Simulation summary

At the r²SCAN level, CsCl-type CdEu shows an absorption of a small sphere in water (400 to 700 nm) of 25 μm²/μm³ and an absorption of a small sphere in water (700 to 1350 nm) of 8.0 μm²/μm³.
According to r2SCAN+rVV10, Bi$_{2}$PdSb$_{2}$Sr$_{4}$ [C2/m] has an absorption of a small sphere in water (400 to 700 nm) of 15 μm²/μm³ and an absorption of a small sphere in water (700 to 1350 nm) of 2.2 μm²/μm³.
At the r²SCAN level, Ti4Rh3Pd2 [C2/m] shows an absorption of a small sphere in water (400 to 700 nm) of 9.7 μm²/μm³ and an absorption of a small sphere in water (700 to 1350 nm) of 4.5 μm²/μm³.
At the r²SCAN level, Au$_{2}$Ga$_{2}$ScZr [P$\bar{6}$m2] shows an absorption of a small sphere in water (400 to 700 nm) of 13 μm²/μm³ and an absorption of a small sphere in water (700 to 1350 nm) of 5.3 μm²/μm³.
At the r²SCAN level, Cu$_{5}$Pt$_{6}$Sc [P2/m] shows an absorption of a small sphere in water (400 to 700 nm) of 16 μm²/μm³ and an absorption of a small sphere in water (700 to 1350 nm) of 4.3 μm²/μm³.
At the r²SCAN level, FePd$_{3}$ [I4/mmm] shows an absorption of a small sphere in water (400 to 700 nm) of 12 μm²/μm³ and an absorption of a small sphere in water (700 to 1350 nm) of 3.4 μm²/μm³.
According to r²SCAN, CuIn$_{4}$Pt [P4/mmm] has an absorption of a small sphere in water (400 to 700 nm) of 14 μm²/μm³ and an absorption of a small sphere in water (700 to 1350 nm) of 3.3 μm²/μm³.
At the r²SCAN level, Ge$_{2}$IrSr [Cmcm] shows an absorption of a small sphere in water (400 to 700 nm) of 20 μm²/μm³ and an absorption of a small sphere in water (700 to 1350 nm) of 8.8 μm²/μm³.
At the r²SCAN level, LaNi$_{4}$Sc [F$\bar{4}$3m] shows an absorption of a small sphere in water (400 to 700 nm) of 13 μm²/μm³ and an absorption of a small sphere in water (700 to 1350 nm) of 4.0 μm²/μm³.
At the r²SCAN level, Ni$_{5}$Pt$_{4}$Rh [P4/mmm] shows an absorption of a small sphere in water (400 to 700 nm) of 13 μm²/μm³ and an absorption of a small sphere in water (700 to 1350 nm) of 3.0 μm²/μm³.
According to r²SCAN, PdSn$_{3}$Y [I4mm] has an absorption of a small sphere in water (400 to 700 nm) of 11 μm²/μm³ and an absorption of a small sphere in water (700 to 1350 nm) of 3.5 μm²/μm³.
According to r²SCAN, GePd$_{6}$Sr$_{2}$ [C2/m] has an absorption of a small sphere in water (400 to 700 nm) of 21 μm²/μm³ and an absorption of a small sphere in water (700 to 1350 nm) of 5.7 μm²/μm³.
At the r²SCAN level, AlCu$_{2}$Zn$_{4}$ [Cmmm] shows an absorption of a small sphere in water (400 to 700 nm) of 8.1 μm²/μm³ and an absorption of a small sphere in water (700 to 1350 nm) of 2.9 μm²/μm³.
At the r²SCAN level, Ag2In3Sn4 [C2/m] shows an absorption of a small sphere in water (400 to 700 nm) of 8.1 μm²/μm³ and an absorption of a small sphere in water (700 to 1350 nm) of 1.7 μm²/μm³.
According to r²SCAN, Hf2Pd3In [Cmmm] has an absorption of a small sphere in water (400 to 700 nm) of 21 μm²/μm³ and an absorption of a small sphere in water (700 to 1350 nm) of 6.0 μm²/μm³.
At the r²SCAN level, NbRu$_{2}$V$_{3}$ [Cmmm] shows an absorption of a small sphere in water (400 to 700 nm) of 7.9 μm²/μm³ and an absorption of a small sphere in water (700 to 1350 nm) of 3.0 μm²/μm³.
At the r²SCAN level, CaCu4As2 [P42/mnm] shows an absorption of a small sphere in water (400 to 700 nm) of 15 μm²/μm³ and an absorption of a small sphere in water (700 to 1350 nm) of 5.4 μm²/μm³.
At the r²SCAN level, C$_{2}$Nb$_{3}$S [P6$_{3}$/mmc] shows an absorption of a small sphere in water (400 to 700 nm) of 17 μm²/μm³ and an absorption of a small sphere in water (700 to 1350 nm) of 2.7 μm²/μm³.
According to r²SCAN, AlGa$_{2}$La [C2/m] has an absorption of a small sphere in water (400 to 700 nm) of 11 μm²/μm³ and an absorption of a small sphere in water (700 to 1350 nm) of 4.1 μm²/μm³.
According to r²SCAN, Ti3AgN [Pm-3m] has an absorption of a small sphere in water (400 to 700 nm) of 15 μm²/μm³ and an absorption of a small sphere in water (700 to 1350 nm) of 4.0 μm²/μm³.
At the r²SCAN level, Ga$_{5}$Rh$_{9}$Sr$_{4}$ [R$\bar{3}$m] shows an absorption of a small sphere in water (400 to 700 nm) of 23 μm²/μm³ and an absorption of a small sphere in water (700 to 1350 nm) of 5.0 μm²/μm³.
According to r²SCAN, IrTa$_{2}$V [Fm$\bar{3}$m] has an absorption of a small sphere in water (400 to 700 nm) of 10 μm²/μm³ and an absorption of a small sphere in water (700 to 1350 nm) of 2.4 μm²/μm³.
At the r²SCAN level, La$_{2}$SrZn$_{6}$ [P6/mmm] shows an absorption of a small sphere in water (400 to 700 nm) of 31 μm²/μm³ and an absorption of a small sphere in water (700 to 1350 nm) of 4.9 μm²/μm³.
At the r²SCAN level, As$_{2}$Ni$_{4}$Sr [R$\bar{3}$m] shows an absorption of a small sphere in water (400 to 700 nm) of 26 μm²/μm³ and an absorption of a small sphere in water (700 to 1350 nm) of 5.8 μm²/μm³.
At the r²SCAN level, NbTa$_{2}$ [P$\bar{3}$m1] shows an absorption of a small sphere in water (400 to 700 nm) of 17 μm²/μm³ and an absorption of a small sphere in water (700 to 1350 nm) of 3.7 μm²/μm³.
At the r²SCAN level, CaMg$_{3}$Zn$_{4}$ [Pmma] shows an absorption of a small sphere in water (400 to 700 nm) of 12 μm²/μm³ and an absorption of a small sphere in water (700 to 1350 nm) of 2.2 μm²/μm³.
At the r²SCAN level, BPt$_{3}$Rh [Immm] shows an absorption of a small sphere in water (400 to 700 nm) of 20 μm²/μm³ and an absorption of a small sphere in water (700 to 1350 nm) of 3.2 μm²/μm³.
According to r²SCAN, IrMnRh$_{2}$ [P4/mmm] has an absorption of a small sphere in water (400 to 700 nm) of 8.8 μm²/μm³ and an absorption of a small sphere in water (700 to 1350 nm) of 2.3 μm²/μm³.
At the r²SCAN level, HfRh$_{2}$Zr$_{6}$ [C2/m] shows an absorption of a small sphere in water (400 to 700 nm) of 14 μm²/μm³ and an absorption of a small sphere in water (700 to 1350 nm) of 4.3 μm²/μm³.
At the r²SCAN level, RhIrPd2 [R3m] shows an absorption of a small sphere in water (400 to 700 nm) of 9.2 μm²/μm³ and an absorption of a small sphere in water (700 to 1350 nm) of 2.1 μm²/μm³.
At the r²SCAN level, Li2Ba3PaO6 [P-3m1] shows an absorption of a small sphere in water (400 to 700 nm) of 1.7 μm²/μm³ and an absorption of a small sphere in water (700 to 1350 nm) of 5.7 μm²/μm³.
At the r²SCAN level, HoCd [Pm-3m] shows an absorption of a small sphere in water (400 to 700 nm) of 18 μm²/μm³ and an absorption of a small sphere in water (700 to 1350 nm) of 6.3 μm²/μm³.